Computed values

r2SCAN+U gives LiCoF4 (space group P21/c) an effective hole mass along the crystallographic c axis of 16 m_e and a b-axis hole effective mass of 32 m_e.
r2SCAN gives Pt₂YGe₃ (space group #12) a 400–700 nm absorption cross section per volume of a sphere in water in the small-particle limit of 13 μm²/μm³ and a 700–1350 nm absorption cross section per volume of a sphere in water in the small-particle limit of 4.5 μm²/μm³.
r2SCAN+rVV10 predicts that TcCuTlBr₆ (space group #149) has a nearest-neighbour bond length d(Tc–Br) of 2.52 Å, a nearest-neighbour bond length d(Cu–Br) of 2.62 Å and a nearest-neighbour bond length d(Tl–Br) of 3.21 Å.
r2SCAN predicts that V₂NbC₂ (space group #166) has a mean Bader effective charge QB of Nb of 1.68 e, a mean Bader effective charge QB of V of 0.95 e and a mean Bader effective charge QB of C of -1.80 e.
r2SCAN predicts that DyRu2SiC (space group Cmcm) has a plasma energy ħω_p of 3.40 eV, an RMS Fermi velocity of 3.90 ×10⁵ m/s, a λ × ρ0 of 17.6 ×10⁻¹⁶ Ω m², a min. plasma freq. of 2.81 eV, a ħω_p (max) of 3.91 eV and a product of resistivity and electron mean free path along the most favourable axis of 13.5 ×10⁻¹⁶ Ω m².
r2SCAN predicts that Ba5IrAg2 (space group C2/c) has a volume per atom of 41.4 A^3/atom.
r2SCAN predicts that LaIr2Sn4 (space group Pnma) has a Vzz(La) of 7.32 ×10²¹ V/m², an asymmetry parameter η of the La EFG tensor of 0.29, a magnitude of CQ(La) of 36.5 MHz and a highest La NQR frequency of 7.75 MHz.
r2SCAN gives RbBa2OsO6 (space group P21/c) an Os-site μ_spin magnitude (incl. SOC) of 0.38 μB and a total ms (with SOC) of 0.93 μB per formula unit.